Calculated properties

| crystal | system | method | remark | quadrupole coupling C_Q of ¹⁷O [MHz] |
|---|---|---|---|---|
| InGaZnO4 quenched into the amorphous state at 3 K ps⁻¹ | O atom (bonded to 3 In and 1 Ga; 3.05 Å from the defect) at an O vacancy (charge +2; the missing O was bonded to 1 In, 1 Ga and 1 Zn; nearest metals Zn at 2.2 Å, Ga at 2.5 Å, In at 2.7 Å, Ga at 3.2 Å and In at 3.4 Å) | LAK on r²SCAN geometries | such values missed their lab check; a learned potential made the glass | -2.35 |